Simulation summary

formula & space group & case & functional & remark & result \\
\hline
Mg2HgZnS4 & I-42m & (110) surface, ending in S over 2 Mg and, on the other side, ending in HgZnS2 over S & DFT (r2SCAN) & - & mean surface energy 0.52 J/m²; mean tensile surface stress averaged over directions 0.1 N/m \\
Cu2CdGeTeSe3 & #8 & point defect Li_Cd & r2SCAN+rVV10 with HSE06 band edges & - & transition level above valence band (0/-1) 0.04 eV; transition level below conduction band (0/-1) 0.76 eV \\
Ca2P2S6 & #14 & (011) face, CaS-terminated, with 4 S beneath & DFT (r2SCAN) & - & outer atoms move out from slab middle (Ca) -0.60 Å; outer atoms move out from slab middle (S) 0.06 Å \\
cubic Sr2MgWO6 & - & (110) face, terminated by 2 O, with Sr2MgWO2 beneath & DFT (r2SCAN) & - & surface energy 1.26 J/m2 \\
AuAlTe2 & Ibam & Pm on Au's site & r2SCAN+rVV10 with HSE06 band edges & further charges may be stable; 4f levels left out & transition level above valence band (+2/+1) 0.85 eV; transition level below conduction band (+2/+1) 0.55 eV \\
ZnBeTe2 & #31 & point defect Te_i, under the most favorable growth conditions for the defect & r2SCAN+rVV10 with HSE06 band edges & - & formation energy with Fermi level in mid gap 2.77 eV \\
BiGaIr2S6 & #11 & point defect V_Ga, under the most favorable growth conditions for the defect & r2SCAN with HSE06 band edges & further charges may be stable & formation energy with Fermi level at valence band top (charge +1) 2.47 eV; formation energy with Fermi level at valence band top (charge -1) 2.03 eV; formation energy with Fermi level at valence band top (charge -2) 2.88 eV; formation energy with Fermi level at valence band top (charge -3) 4.09 eV \\
YCo(CN)6 & #194 & (0001) face, terminated by half a layer of Co, with 3 C beneath, from the bulk band edges & DFT (r2SCAN) & - & electron affinity 2.77 eV \\
wurtzite AlN & - & diffusion of interstitial bromine, 1- charge state & RPA+ on r2SCAN's orbitals & r2SCAN's barrier changed by +0.30 eV from the smaller supercell to the larger, so it may not be converged in the cell's size; this method missed its lab check & migration barrier (within the (0 0 1) plane) 1.38 eV \\
CsH3P2O6 & #2 & (010) face, terminated by H (out of CsH), with half a layer of H2O2 and O beneath, from the bulk band edges & DFT (r2SCAN) & - & electron affinity 1.30 eV \\
chalcopyrite AgGaS2 & #122 & point defect F_S & r2SCAN with HSE06 band edges & - & transition level above valence band (+1/-1) 1.72 eV; transition level below conduction band (+1/-1) 0.53 eV \\
D022 TaNi3 & - & point defect V_Ta[0], Ta-rich & DFT (r2SCAN) & - & defect formation energy 3.86 eV \\
K3CeP2S8 & #14 & (12-1) face, K4S2-terminated, with K2Ce2S10 beneath & r2SCAN+rVV10 & - & surface energy 0.29 J/m2 \\
Pd3PtTe8 & #12 & - & r2SCAN+rVV10 & - & volume 24.6 Å³/atom \\
4H-SiC & - & Ga_Si-Mg_Si & hybrid DFT (HSE06) & - & net spin moment (charge 0) 3 μB; net spin moment (charge -2) 1 μB; net spin moment (charge -3) 0 μB \\
MgGa2H2F6 & #164 & - & hybrid DFT (HSE06) & - & calculated layer band gap 8.25 eV \\
β-CuSCN & #186 & point defect V_S, host decomposition products as atomic reservoirs & r2SCAN with HSE06 band edges & - & formation energy with Fermi level in mid gap 0.80 eV \\
γ-TaON & - & point defect V_N, 4i position, fractional coordinates 0.05, 0, 0.86 & r2SCAN with HSE06 band edges & further charges may be stable & zero phonon line (hole capture at charge +1) 2.39 eV; relaxation energy (hole capture at charge +1) 0.85 eV; mean phonon energy (hole capture at charge +1) 51 meV; lower bound on the Huang Rhys factor (hole capture at charge +1) 16.9; classical barrier to nonradiative capture (hole capture at charge +1) 0.69 eV; emission peak if radiative (hole capture at charge +1) 1.54 eV \\
BiIrSe & #198 & point defect I_Se & r2SCAN with HSE06 band edges & further charges may be stable & transition level above valence band (+1/0) 1.17 eV; transition level below conduction band (+1/0) 0.01 eV \\
Sc2S3 & #12 & (010) face, ScS2-terminated, with Sc2S2 beneath, from the bulk band edges & hybrid DFT (HSE06) & - & electron affinity 4.03 eV \\
Ga2Te3 & #9 & self-trapped hole (STH) & r2SCAN+rVV10 & no self-trapped carrier was found & trapping energy 0.00 eV \\
ferroelectric orthorhombic ZrO2 & - & point defect F_O, crystallographic site 4a located at 0.13, 0.43, 0.36 & r2SCAN with HSE06 band edges & further charges may be stable & emission width at 300 K (hole capture at charge 0) 0.58 eV \\
Zn2Ge2As3P & #5 & point defect C_P, under the most favorable growth conditions for the defect & r2SCAN with HSE06 band edges & - & formation energy with Fermi level at valence band top (charge 0) 2.41 eV; formation energy with Fermi level at valence band top (charge -1) 2.42 eV \\
CsBC3BrF9 & #198 & (100) face, F-terminated, with 2 F, F and CF beneath, from the bulk band edges & DFT (r2SCAN) & - & ionization energy 7.79 eV \\